PI$_{3}$ [R3m, No. 160]
functional: HSE06+D3
calculated least direct gap: 2.52 eV
density: 4.56 g/cm³
energy above competing phases: 14 meV/atom
measured: PI3 (hexagonal, P63): density = 4.18 g/cm³ (X-ray density)

K$_{3}$Li$_{2}$Be$_{6}$F$_{17}$ [R3, No. 146]
functional: HSE06
calculated least direct gap: 9.63 eV

CsSrI3 [Cmcm]
functional: r2SCAN+rVV10
calculated least direct gap: 4.30 eV

Hg$_{3}$S$_{2}$ [C2/c, No. 15]
functional: HSE06+D3
calculated least direct gap: 1.64 eV
calculated band gap with spin-orbit coupling: 1.11 eV
density: 9.35 g/cm³
energy above competing phases: 30 meV/atom